Task: estimate the PBEsol, harmonic result for monoclinic CsPb₂InO₆ (space group C2/m).
Answer: lowest zone-centre optic phonon wavenumber calculated with PBEsol (negative when imaginary) 29 1/cm, PBEsol wavenumber of the highest mode at q = 0 with no LO-TO correction 475 1/cm, lowest cell-doubling zone-boundary phonon frequency from PBEsol (imaginary frequencies given as negative) 14 1/cm, PBEsol frequency of the most unstable phonon mode (negative, or 0 if no mode is unstable) 0 1/cm, PBEsol highest phonon frequency ω_max 499 1/cm and average phonon wavenumber in GGA-PBEsol 275 1/cm

Task: estimate the PBEsol, harmonic result for Ba2Eu2P2O (space group I4/mmm).
Answer: lowest zone-centre optic phonon wavenumber calculated with PBEsol (negative when imaginary) 57 1/cm, PBEsol wavenumber of the highest mode at q = 0 with no LO-TO correction 332 1/cm, lowest cell-doubling zone-boundary phonon frequency from PBEsol (imaginary frequencies given as negative) 17 1/cm, PBEsol frequency of the most unstable phonon mode (negative, or 0 if no mode is unstable) 0 1/cm, PBEsol highest phonon frequency ω_max 420 1/cm and average phonon wavenumber in GGA-PBEsol 143 1/cm